Computed values

We ran r²SCAN on the cobalt rhodium titanium selenide CoRhTiSe4 (No. 8) (remark: elastically unstable) and found that its single-crystal elastic constant C46 is -3.9 GPa.

We ran r²SCAN+U on the magnesium cobalt manganese oxide MgCoMnO4 (No. 10) and found that its single-crystal elastic constant C44 is 83.1 GPa, its single-crystal elastic constant C55 is 71.2 GPa, its single-crystal elastic constant C66 is 64.2 GPa, its single-crystal elastic constant C15 is -0.5 GPa, its single-crystal elastic constant C25 is -3.2 GPa and its single-crystal elastic constant C35 is -16.8 GPa.